DFT results

Compound & Symmetry & Case & Theory & Maximum PF/τ at 300 K with a Seebeck coefficient of at least 100 μV/K in magnitude [×10¹⁰ W/(m K² s)] & Maximum PF/τ at 600 K with a Seebeck coefficient of at least 100 μV/K in magnitude [×10¹⁰ W/(m K² s)] \\
\hline
cubic Zn$_{8}$Se$_{7}$S & F$\bar{4}$3m & hole-type charge carriers & HSE06 + spin-orbit coupling & 6.8 & 24 \\